DFT results

When NaLiTiTeO6 (space group R3) is calculated with RPA@r²SCAN, the E_mix (ref. Na2TiTeO6 and Li2TiTeO6, both R3) is 5.917 meV/atom.